DFT results

formula	system	method	La–F bond length [Å]	r_min(La–O_water) [Å]	d_max(La–OH2) [Å]
aqueous [LaF2(H2O)6]⁺ ion	trigonal dodecahedral, S = 0	B3LYP-D4/C-PCM with no outer waters	2.309	2.687	2.726